Calculated properties

compound, symmetry, case, theory, remark, result
BaIr2P2, I4/mmm, "(101) surface, 11.3 Å film", rSCAN, -, average DOS within approximately ±0.2 eV of the Fermi level 0.338 states/eV per atom
Fe (001) surface, Fm3̄m, 3.4-Å-thick slab, r2SCAN, doubtful, average DOS within approximately ±0.2 eV of the Fermi level 2.253 states/eV per atom
ZrSnS₂Se₂, Pm, "two-dimensional (2D) nanosheet, 2-layer stack", optB88-vdW, -, average DOS within approximately ±0.2 eV of the Fermi level 0.178 states/eV per atom
FeNiAs4, R-3m, -, RPBE, -, average DOS within approximately ±0.2 eV of the Fermi level 0.573 states/eV per atom
WSiC₂, P3m1, -, r2SCAN, -, average DOS within approximately ±0.2 eV of the Fermi level 0.254 states/eV per atom; average Fermi velocity 4.810 10⁵ m/s
SrSnP, P4/nmm, -, r2SCAN, -, average DOS within approximately ±0.2 eV of the Fermi level 0.263 states/eV per atom
ordered TiSi₀.₅Ge₀.₅, -, "(100) surface slab, thickness t ≈ 7 Å (ordered-cell indices), V substitution at the outermost Ti sites", PBEsol, -, average DOS within approximately ±0.2 eV of the Fermi level 0.773 states/eV per atom; near-E_F spin polarization 23.49 %; largest local spin magnetic moment μ_spin 0.986 μ_B
Au2AlSn, P-6m2, -, LDA, -, average DOS within approximately ±0.2 eV of the Fermi level 0.284 states/eV per atom; average Fermi velocity 10.73 10⁵ m/s